DFT results

non-crystalline InGaZnO$_{4}$, O vacancy holding one H (charge 0; as H on metal; the missing O was bonded to 2 In, 1 Ga and 1 Zn; nearest metals In at 1.9 Å, In at 2.1 Å, Zn at 2.2 Å, Ga at 3.3 Å and Ga at 3.4 Å) | HSE06 on r2SCAN geometries (remark: not checked against measurements; a learned potential made the glass; it may ionize in a larger cell; this form is never the stable one in HSE06) | standard deviation of the full EPR spectrum due to In, Ga and H hyperfine splittings: 396.4 mT | rms width of the whole ESR spectrum from In, Ga and H hyperfine coupling with the dominant nucleus omitted: 44.8 mT | normalized participation ratio of the spin density (~170-atom cell): 0.038